Simulation summary

Q: What does DFT-LDA give for GeBi2Te4 in No. 166?
A: The elastic modulus C13 is 27.43 GPa, the elastic modulus C33 is 52.16 GPa and the elastic modulus C44 is 35.48 GPa.